Computed values

Formula  Symmetry  Functional  Result
MgSO4·H2O  C2/c  HSE06 hybrid DFT  computed bandgap energy 7.7 eV
Tl3AtF2  P21/m  r2SCAN+rVV10  2p-projected electron count per F site in the occupied bands 5.6; fluorine 2p band centre (filled states only, valence band top at zero) -3.84 eV
Rb2SnI2Br4  I4/mmm  r2SCAN with spin–orbit coupling  spin splitting ΔE_VB 0.00 meV; valence-band linear Rashba/Dresselhaus spin-splitting coefficient 0.00 eV Å; CB spin splitting 0.00 meV; spin-splitting parameter α of the conduction band 0.00 eV Å
K3Cu2CrCl9  C2/m  r2SCAN+U  average volume per atom 24 A^3/atom
ErYMgS4  Imma  r2SCAN shifted to the HSE06 gap  refractive index along the a axis at 589 nm 2.35; refractive index n_b at 589 nm 2.34; n_c(589 nm) 2.35
CaNiAl4  Cmcm  r2SCAN meta-GGA  Im ε_inter at ħω = 0.5 eV 54; Im ε_inter at ħω = 0.75 eV 47; Im ε_inter at ħω = 1 eV 36; Im ε_inter at ħω = 1.25 eV 34; Im ε_inter at ħω = 1.5 eV 25; Im ε_inter at ħω = 2 eV 22
PdPt  Pmmn  r2SCAN meta-GGA  reflectance at 450 nm 67 %; reflectance at 550 nm 73 %; reflectance at 633 nm 76 %; reflectance at 650 nm 76 %
CaB5O8(OH)·H2O  P21/c  r2SCAN+rVV10  1s-projected electron count per H site in the occupied bands 0.4; hydrogen 1s band centre (filled states only, valence band top at zero) -6.56 eV; 2p-projected electron count per B site in the occupied bands 1.1; boron 2p band centre (filled states only, valence band top at zero) -5.10 eV; 2p-projected electron count per O site in the occupied bands 4.9; oxygen 2p band centre (filled states only, valence band top at zero) -3.20 eV
Ni2PtF8  C2/m  r2SCAN+U  computed bandgap energy 2.7 eV
C18H10FeN4  P-1  r2SCAN with spin–orbit coupling  spin splitting ΔE_VB 0.00 meV; valence-band linear Rashba/Dresselhaus spin-splitting coefficient 0.00 eV Å; CB spin splitting 0.00 meV; spin-splitting parameter α of the conduction band 0.00 eV Å
NaCrP2Se6  C2  r2SCAN+rVV10  mean net atomic charge of Na from Bader analysis 0.84 e; mean net atomic charge of Cr from Bader analysis 1.23 e; mean net atomic charge of P from Bader analysis 0.38 e; mean net atomic charge of Se from Bader analysis -0.47 e
Nb2CrFe  Fm-3m  r2SCAN meta-GGA  net magnetization 0.0 Bohr magnetons per atom